Calculated properties

1. Ni₂MnTi₃(PO₄)₆ [R3]: r2SCAN+U F_vib including zero-point energy at 50 K 91 meV per atom, F_vib including zero-point energy at 100 K 90 meV per atom, F_vib including zero-point energy at 200 K 83 meV per atom, F_vib including zero-point energy at 298 K 70 meV per atom, F_vib including zero-point energy at 600 K -2 meV per atom, F_vib including zero-point energy at 1000 K -149 meV per atom
2. barium silver titanium sulfide (BaAg₂TiS₄) [I222]: r2SCAN with spin–orbit coupling (remark: The undoped crystal's own electrons and holes change the coefficient by 10 μV/K or more up to 10¹⁸ per cm³ at 600 K and up to 10¹⁹ at 900 K, and the second set's often at heavier doping and lower temperature too. Those values hang on the gap, and on giving electrons and holes the same relaxation time. r2SCAN usually makes a gap too narrow. HSE06 gives these bands a gap of 1.25 eV) intrinsic c-axis thermopower at 300 K 318 μV/K, intrinsic c-axis thermopower at 600 K 251 μV/K, intrinsic c-axis thermopower at 900 K 219 μV/K
3. MgSiAsP [Cc], electrons in the conduction band: r2SCAN with spin–orbit coupling Seebeck coefficient at 300 K and a carrier concentration of 1e+18 cm⁻³ -360 μV/K, Seebeck coefficient at 300 K and a carrier concentration of 1e+19 cm⁻³ -174 μV/K, Seebeck coefficient at 300 K and a carrier concentration of 1e+20 cm⁻³ -52 μV/K
4. potassium barium molybdenum oxide (K₂BaMo₂O₈) [R3̄m]: r2SCAN (remark: has imaginary modes) most negative phonon frequency -39 1/cm, highest phonon frequency ω_max 926 1/cm, highest zone-center longitudinal optical phonon frequency 925 1/cm